Calculated properties

Compound, Symmetry, System, Method, Remark, Result
orthorhombic C, Fmmm, -, HSEsol, -, computed energy separation between the highest filled and lowest empty states 0.000 eV
Zr2Se3Te, Cm, "sheet, 2 layers", r2SCAN, doubtful, DOS within ~0.2 eV of EF 0.079 states/eV per atom